An O atom (neighbours Ga at 1.81 Å (which has 4 O), Ga at 1.81 Å (4 O), In at 2.46 Å (5 O); 2.62 Å from the defect) at interstitial H (charge -1; as H on metal; nearest metals In at 1.9 Å, In at 2.0 Å, Ga at 3.2 Å, Ga at 3.3 Å and Ga at 3.4 Å) in glassy InGaZnO4 was studied in r2SCAN meta-GGA (remark: not checked against measurements; a learned potential made the glass; usually not the lowest form at this charge; includes a lasting rearrangement of the glass; without the cell's charged background, about 0.2 eV higher per unit of positive charge; with the core hole its sign may differ), where its initial-state contribution to the O 1s binding energy shift from the average over O atoms in the defect-free film equals -0.04 eV and its O 1s binding energy shift in the initial-state approximation, relative to the same atom without the defect equals -0.37 eV.
An O atom (bonded to 3 In and 1 Zn; 3.54 Å from the defect) at interstitial H (charge +1; as a hydroxyl; nearest metals Zn at 2.5 Å, In at 2.6 Å, In at 2.6 Å, Zn at 2.6 Å and Zn at 2.9 Å) in indium zinc oxide (amorphous, 1 In per 1 Zn) was studied in r2SCAN meta-GGA (remark: not checked against measurements; a learned potential made the glass; includes a lasting rearrangement of the glass; without the cell's charged background, about 0.2 eV higher per unit of positive charge; with the core hole its sign may differ), where its initial-state contribution to the O 1s binding energy shift from the average over O atoms in the defect-free film equals -0.38 eV and its O 1s binding energy shift in the initial-state approximation, relative to the same atom without the defect equals -0.03 eV.